crystal	space group	system	theory	remark	result
Pb1 Pt1 Se1 Te1	Amm2, No. 38	-	HSE06 hybrid DFT	doubtful: it includes the strain energy of another functional's geometry	heat of formation -0.2 eV/atom
F4 Ra4 Se1 Te1	Cmmm, No. 65	-	DFT (PBEsol)	-	Hill shear modulus 18.60 GPa; VRH Young's modulus 48.53 GPa; largest normal-mode wavenumber at the simulation cell's Brillouin-zone center 272.0 cm-1; mixing enthalpy with respect to I4/mmm Ra2TeF2 and I4/mmm Ra2SeF2 9.063 meV atom⁻¹; polycrystalline Poisson's ratio ν (Hill average) 0.305; aggregate compressional wave velocity VP 3.007 km s⁻¹
Ir1 Ti2	I4/mmm, No. 139	-	MACE-MPA-0 (machine-learned potential)	without LO-TO splitting	highest phonon wavenumber at q = 0 (without LO–TO splitting) 369 cm-1
ordered CdS0.5Te0.5	Pmn2_1, No. 31	at p = 2 GPa	HSE06 hybrid DFT	-	calculated E_gap 1.3 eV
Ba1 Ga2 Te4	Cccm, No. 66	-	DFT (PBEsol)	-	volume 34 Å³/atom
Ag1 Cu3	Cmmm, No. 65	-	HSE06 hybrid DFT	-	density of states within about 0.2 eV of the Fermi energy 0.239 states/eV per atom; ⟨vF⟩ 13.30 10⁵ m/s
Ag5 Ba1	F-43m, No. 216	-	DFT (PBEsol)	-	polycrystalline Poisson's ratio ν (Hill average) 0.376; aggregate compressional wave velocity VP 3.284 km s⁻¹; S-wave velocity of the polycrystalline material 1.463 km s⁻¹; θD from elastic constants 178.3 K
Pd3 Se2	R32, No. 155	at p = 10 GPa	MACE-MPA-0 (machine-learned potential)	without LO-TO splitting	highest phonon wavenumber at q = 0 (without LO–TO splitting) 198 cm-1
Al2 Au1 Cu1 Te4	I-42m, No. 121	-	r2SCAN meta-GGA	-	conduction-band effective mass 0.11 m₀
ordered AgAl0.5Ga0.5O2	P-6m2, No. 187	2:2 superlattice	PET-OMAD-S+D3(BJ) (machine-learned potential)	-	lattice thermal conductivity at room temperature, averaged over x, y and z 27.39 W/(m K); κ_lat ⊥ c at room temperature 30.09 W/(m K); lattice thermal conductivity κL along c at room temperature 22.00 W/(m K); average κL at room temperature (isotopically pure) 27.76 W/(m K)
Al3 Se1 Te2	C2/m, No. 12	-	DFT-LDA	-	density of states within about 0.4 eV of the Fermi energy 0.389 states/eV per atom
Al2 Ni1 Si1	P6_3/mmc, No. 194	keeping the Mg2NiSi lattice	MS-PBEl	-	calculated E_gap 0.0 eV